Q: What does PBEsol give for AgSr2CBr (space group P4/mmm)?
A: The calculated band-gap energy is 0.00 eV.

Q: What does PBE give for La3YO6 (space group P3m1) (-3% uniaxial strain along [1-100], other dimensions held)?
A: The conduction-band effective mass is 1.49 mₑ.

Task: estimate the PW91+SOC result for a two-dimensional (2D) nanosheet of iron selenide (remark: doubtful).
Answer: D(E) averaged from about 0.2 eV below to about 0.2 eV above E_F 0.699 states/eV per atom

Q: What does PBEsol give for Cu1 Se2 Y1 (space group #14) (+1.5% biaxial strain in the (100) plane)?
A: The maximum distance from Se to its first-shell neighbors is 2.587 Å and the strain perpendicular to the (100) plane is -1.598 %.

Task: estimate the PBE result for Al1 In2 N6 Sc3 (space group #12) (-1.5% biaxial strain in the (001) plane).
Answer: E(ε) − E(0) 7.015 meV per atom and average in-plane normal stress (+ tensile, − compressive) -6.376 GPa

Task: estimate the revPBE result for CsCl-type CaTl.
Answer: heat of formation -0.45 eV atom⁻¹
In the lab, CaTl (Pm-3m) shows a formation enthalpy of -163.2 kJ/mol, or -0.8457 eV/atom.

Q: What does optB88-vdW give for a two-dimensional (2D) nanosheet of ordered Hf₀.₅Zr₀.₅SSe (+1% biaxial strain in its plane)?
A: The calculated E_g^dir is 0.884 eV.

Q: What does PET-OMat-S (machine-learned potential) give for N3 Nb2 Ti1 (space group #12) (remark: without LO-TO splitting)?
A: The top zone-centre optical mode is 598 cm⁻¹.